- BaPd2P2 [Cmme], Co on the Pd site (4-fold site), 1 in 12: DFT (PBEsol) density of states within about 0.4 eV of the Fermi energy 0.551 states/eV per atom
- Y4RuNi3 [P4/mmm], neutral Ru-on-Ni antisite defect (site 1 of 2), 32-atom cell: DFT (PBEsol) density of states within about 0.4 eV of the Fermi energy 0.561 states/eV per atom
- Fr2MoCl6 [Fm-3m], neutral Fr vacancy defect, 36-atom cell: r²SCAN+D3(BJ) (remark: doubtful: the cells may differ in a second way, such as a distortion that only some of them made, so their differences needn't come from the stated change) density of states within about 0.4 eV of the Fermi energy 0.357 states/eV per atom
- Mo2V2S3Se5 [Pm], Cr on the Mo site (next to 4 S and 2 Se), 1 in 4: DFT (r2SCAN) (remark: doubtful: the cells may be in different spin or electronic states, so their differences needn't come from the stated change) density of states within about 0.4 eV of the Fermi energy 0.365 states/eV per atom, total spin moment ms of the cell 3.3 μ_B
- TaNi6Zn [P4/mmm], Sn on the Ta site, 1 in 4: DFT (r2SCAN) density of states within about 0.4 eV of the Fermi energy 0.615 states/eV per atom, spin polarisation of the electronic states near the Fermi level -37.24 %, total spin moment ms of the cell 3.303 μ_B, maximum local spin moment 0.402 μ_B
- Ti7Al [Fm-3m], neutral Al vacancy defect, 32-atom cell: DFT (LDA) density of states within about 0.4 eV of the Fermi energy 1.494 states/eV per atom
- Sc3CoAu2 [P4/mmm], Zn on the Au site, 12.5% Zn: DFT (r2SCAN) density of states within about 0.4 eV of the Fermi energy 0.594 states/eV per atom, spin polarisation of the electronic states near the Fermi level 8.15 %, maximum local spin moment 1.434 μ_B
- LaCuO3 [R-3c], Ta on the Cu site, 1 in 8: MVS density of states within about 0.4 eV of the Fermi energy 0.264 states/eV per atom
- MnFe2Si [Fm-3m], Ag on the Si site, 1 in 8: DFT (r2SCAN) density of states within about 0.4 eV of the Fermi energy 0.906 states/eV per atom, spin polarisation of the electronic states near the Fermi level -31.57 %, total spin moment ms of the cell 51.52 μ_B, maximum local spin moment 2.718 μ_B
- Sn5Ge2Si5 [P3m1], P on the Si site (site 5 of 5), 1 in 15: HISS density of states within about 0.4 eV of the Fermi energy 0.088 states/eV per atom
- B1 TaC, Cd on the Ta site, 1 in 27: r²SCAN+SOC density of states within about 0.4 eV of the Fermi energy 0.271 states/eV per atom
- Sc3Cu4Ge4 [Immm], Li on the Cu site, 25% Li: DFT (r2SCAN) density of states within about 0.4 eV of the Fermi energy 0.239 states/eV per atom
- ZrMo3S8 [Imm2], Cl on the S site (site 2 of 4), 1 in 16: v2-sregTM density of states within about 0.4 eV of the Fermi energy 0.258 states/eV per atom
- Sc2WBiO8 [Cmmm], neutral Bi-on-Sc antisite defect, 24-atom cell: optB88-vdW density of states within about 0.4 eV of the Fermi energy 0.072 states/eV per atom
- Mg2MoWSe8 [P2]: DFT (r2SCAN) density of states within about 0.4 eV of the Fermi energy 0.300 states/eV per atom, alloy formation enthalpy from the P2/c parent compounds MgMoSe4 and MgWSe4 -0.396 meV atom⁻¹
- BeCdSi2P4 [Ama2]: r²SCAN+rVV10 density of states within about 0.4 eV of the Fermi energy 0.112 states/eV per atom
- Cu2NiGeS4 [Fmm2]: WC density of states within about 0.4 eV of the Fermi energy 0.642 states/eV per atom, spin polarisation of the electronic states near the Fermi level -6.19 %
- Ag4BiSb [F-43m], Si substituting for Bi, 1 in 4: DFT (LDA) density of states within about 0.4 eV of the Fermi energy 0.413 states/eV per atom
- La8Si5As [I-4]: DFT (r2SCAN) density of states within about 0.4 eV of the Fermi energy 0.624 states/eV per atom
- SrCa3Pd4Cu2Ge6 [Cm]: rev-vdW-DF2 density of states within about 0.4 eV of the Fermi energy 0.547 states/eV per atom
- CaY2HfP4 [P2/m], neutral Ca vacancy defect, 32-atom cell: r²SCAN+SOC density of states within about 0.4 eV of the Fermi energy 0.272 states/eV per atom
- Sc2RhGa8 [P4/mmm], neutral Sc vacancy defect, 33-atom cell: DFT (r2SCAN) density of states within about 0.4 eV of the Fermi energy 0.329 states/eV per atom
- FeOs2RuAl8 [Pm]: PBEsol+SOC density of states within about 0.4 eV of the Fermi energy 0.356 states/eV per atom, maximum local spin moment 0.821 μ_B, magnitude of the largest atomic orbital magnetic moment 0.022 μ_B
- Y3Ag3Si2Ge [P31m], Sb on the Si site, 1 in 6: hybrid DFT (HSE06) density of states within about 0.4 eV of the Fermi energy 0.152 states/eV per atom